Simulation summary

Crystal & Symmetry & Method & Optical reflectivity R at 450 nm [%] & Optical reflectivity R at 550 nm [%] & Optical reflectivity R at 633 nm [%] & Optical reflectivity R at 650 nm [%] \\
\hline
AgInBi & Immm & r2SCAN+rVV10 & 72 & 77 & 76 & 77 \\
La$_2$Zn$_4$Ga$_3$Al & P$\bar{4}$m2 & r2SCAN & 55 & 57 & 56 & 56 \\
Ni$_{11}$As$_8$ & P4$_1$2$_1$2 & r2SCAN & 47 & 54 & 58 & 59 \\
ScZrTi & P-3m1 & r2SCAN & 57 & 59 & 60 & 60 \\
LaCoCuGe$_2$ & I$\bar{4}$m2 & r2SCAN & 45 & 47 & 48 & 49 \\
Sc$_2$NiPt & P4/mmm & r2SCAN & 29 & 39 & 47 & 49 \\
Ti$_3$TaS$_8$ & R$\bar{3}$m & r2SCAN+rVV10 & 24 & 43 & 45 & 44 \\
LaMnC & P4/nmm & r2SCAN+rVV10 & 43 & 47 & 55 & 56 \\
Sr$_2$RhCuAl$_4$ & Amm2 & r2SCAN & 43 & 41 & 57 & 59 \\
La$_2$Cu$_7$Ga$_3$ & P2/m & r2SCAN & 51 & 54 & 59 & 61 \\
Sr$_3$Mn$_2$WO$_9$ & P$\bar{3}$m1 & r2SCAN+U & 10 & 16 & 24 & 24 \\
Mg2Ru2As & P4/mbm & r2SCAN & 43 & 48 & 54 & 55 \\